Simulation summary

When Na₂AgTlBr₆ in R3 is calculated with GAM, the E_f is -0.97 eV/atom.

We ran DFT-PBEsol on ordered GaP₀.₂₅As₀.₇₅ in P3m1 and found that its E_f is -0.32 eV/atom.

When TiIr₂Zn in P4/mmm is calculated with WC, the E_f is -0.64 eV/atom.

When ZrCuSn in P6₃mc is calculated with optPBE-vdW, the E_f is -0.37 eV/atom.